| crystal | space group | case | theory | remark | result |
|---|---|---|---|---|---|
| Cr2Hf2WC5 | R-3m, No. 166 | vanadium dopant on a tungsten site, substitution level 1/4 | r2SCAN+rVV10 | doubtful: it includes the strain energy of another functional's geometry | energy of substitution -1.12 eV |
| PdNi7 | Fm-3m | neutral Pd-on-Ni antisite (next to 12 Ni), 32-atom cell | hybrid DFT (HSE06) | doubtful: the run may have ended in a false, metastable or unconverged electronic or spin state | density of states N(E) averaged over approximately EF ± 0.4 eV 0.390 states/eV per atom; spin polarization near the Fermi level -56.76 %; net spin magnetic moment per cell 25.78 μB; highest spin magnetic moment among all atomic sites 1.016 μB |